Computed values

Crystal	Symmetry	Method	Remark	ΔE_mix vs. I4/mcm SrCo2N2 and I4/mcm CaCo2N2 [meV/atom]
SrCaCo4N4	I422	WC	doubtful: the cell and its end members may not have kept one structure	4.920